Simulation summary

LAK on r²SCAN geometries predicts that an O atom (bonded to 3 Ga; 2.98 Å from the defect) at an O vacancy holding one H (charge -1; as H on metal; the missing O was bonded to 1 In and 2 Ga; nearest metals Ga at 1.6 Å, Ga at 2.0 Å, In at 2.2 Å, Ga at 3.3 Å and Ga at 3.3 Å) in amorphous In-Ga oxide (In:Ga = 1:5) (remark: such values missed their lab check; a learned potential made the glass; metals trap two of the electrons, and in HSE06 such forms are almost never as stable as charge +1) has a nuclear quadrupole coupling constant C_Q of ¹⁷O of 4.60 MHz.
LAK on r²SCAN geometries predicts that an O atom (bonded to 1 In, 1 Ga and 1 Zn; 3.45 Å from the defect) at an O vacancy holding one H (charge +1; as H on metal; the missing O was bonded to 2 In and 1 Ga; nearest metals In at 1.9 Å, In at 2.1 Å, Ga at 2.8 Å, Zn at 3.3 Å and Ga at 3.4 Å) in In-Ga-Zn oxide (amorphous, 1:3:2 metal atomic ratio) (remark: such values missed their lab check; a learned potential made the glass) has a nuclear quadrupole coupling constant C_Q of ¹⁷O of 3.89 MHz.
HSE06 on r²SCAN geometries predicts that an O atom (bonded to 2 Ga and 1 Zn at 1.83 to 1.91 Å) (the higher in coupling of 2 such) in a-GaZnO (Ga:Zn = 5:1) (defect-free, quenched sample 6) (remark: such values missed their lab check; a learned potential made the glass) has a nuclear quadrupole coupling constant C_Q of ¹⁷O of 5.29 MHz.
HSE06 on r²SCAN geometries predicts that an O atom (bonded to 4 In at 2.10 to 2.46 Å) in a-InZnO (In:Zn = 5:1) (defect-free, quenched sample 6) (remark: such values missed their lab check; a learned potential made the glass) has a nuclear quadrupole coupling constant C_Q of ¹⁷O of 4.22 MHz.
r2SCAN gives an O atom (bonded to 3 In and 1 Zn at 2.07 to 2.29 Å) in In-Ga-Zn oxide (amorphous, 3:2:1 metal atomic ratio) (defect-free, quenched sample 6) (remark: such values missed their lab check; a learned potential made the glass) a nuclear quadrupole coupling constant C_Q of ¹⁷O of 1.95 MHz and an electric field gradient asymmetry parameter of 0.38.
HSE06 on r²SCAN geometries predicts that an O atom (bonded to 2 In and 2 Zn at 1.98 to 2.24 Å) in amorphous In-Zn oxide (In:Zn = 1:2) (defect-free, quenched sample 6) (remark: such values missed their lab check; a learned potential made the glass) has a nuclear quadrupole coupling constant C_Q of ¹⁷O of 2.45 MHz.
LAK on r²SCAN geometries gives an O atom (bonded to 2 Ga and 2 Zn; 3.86 Å from the defect) at an O vacancy holding two H (charge 0; as two H on metals; the missing O was bonded to 3 In and 1 Zn; nearest metals Zn at 2.3 Å, In at 2.3 Å, In at 2.4 Å, In at 2.5 Å and In at 3.0 Å) in In-Ga-Zn oxide (amorphous, 1:3:6 metal atomic ratio) (remark: such values missed their lab check; a learned potential made the glass) a nuclear quadrupole coupling constant C_Q of ¹⁷O of -1.65 MHz.
LAK on r²SCAN geometries predicts that an O atom (bonded to 2 In and 1 Ga; 2.80 Å from the defect) at an O vacancy with one H 4.1 Å away (charge -1; as H on metal; the missing O was bonded to 2 Ga and 1 Zn; the metals nearest to the vacant site are In at 2.0 Å, In at 2.1 Å, In at 2.4 Å, Ga at 2.8 Å and Ga at 3.5 Å) in amorphous InGaZnO4 (remark: such values missed their lab check; a learned potential made the glass; it may ionize in a larger cell; metals trap two of the electrons, and in HSE06 such forms are almost never as stable as charge +1) has a nuclear quadrupole coupling constant C_Q of ¹⁷O of 5.31 MHz.
r2SCAN predicts that an O atom (bonded to 3 In and 1 Zn; to 2 In and 2 Zn without the defect; 3.10 Å from the defect) at interstitial H (charge -1; as H on metal; nearest metals Zn at 1.7 Å, In at 1.9 Å, Zn at 2.9 Å, Zn at 3.4 Å and Ga at 3.5 Å) in In-Ga-Zn oxide (amorphous, 2:1:3 metal atomic ratio) (remark: such values missed their lab check; a learned potential made the glass; usually not the lowest form at this charge; includes a lasting rearrangement of the glass) has a nuclear quadrupole coupling constant C_Q of ¹⁷O of 2.13 MHz and an electric field gradient asymmetry parameter of 0.68.
LAK on r²SCAN geometries predicts that an O atom (bonded to 2 In and 1 Zn; 1.93 Å from the defect) at interstitial H (charge +1; as a hydroxyl; nearest metals Ga at 2.4 Å, Zn at 2.4 Å, Zn at 2.7 Å, In at 3.0 Å and In at 3.2 Å) in In-Ga-Zn oxide (amorphous, 3:1:1 metal atomic ratio) (remark: such values missed their lab check; a learned potential made the glass) has a nuclear quadrupole coupling constant C_Q of ¹⁷O of 4.04 MHz.
LAK on r²SCAN geometries gives an O atom (bonded to 2 Ga and 1 Zn; 3.12 Å from the defect) at an O vacancy (charge 0; the missing O was bonded to 2 Ga and 1 Zn; nearest metals Ga at 1.2 Å, Ga at 1.5 Å, Zn at 2.7 Å, Ga at 3.5 Å and Zn at 3.6 Å) in a-GaZnO (Ga:Zn = 2:1) (remark: such values missed their lab check; a learned potential made the glass; includes a lasting rearrangement of the glass) a nuclear quadrupole coupling constant C_Q of ¹⁷O of 6.57 MHz.
HSE06 on r²SCAN geometries gives an O atom (bonded to 2 Ga and 1 Zn at 1.86 to 2.01 Å) in amorphous Ga-Zn oxide (Ga:Zn = 1:2) (defect-free, quenched sample 7) (remark: such values missed their lab check; a learned potential made the glass) a nuclear quadrupole coupling constant C_Q of ¹⁷O of 6.39 MHz.